[HSE06] Ti3Pt (space group P63/mmc, no. 194) (remark: without LO-TO splitting): maximum zone-center phonon frequency (no LO-TO splitting) = 340 cm-1